Crystal	Symmetry	Method	Remark	Magnetic moment per atom [Bohr magnetons per atom]
LiSrNiF6	Cc	r2SCAN+U	the magnetic order is undecided	0.11
CaBi3	Pm-3m	r2SCAN meta-GGA	-	0.00
KAg3Se2	C2/m	r2SCAN+rVV10	-	0.00
Li6CuFe2O10	P-1	r2SCAN+U	-	0.26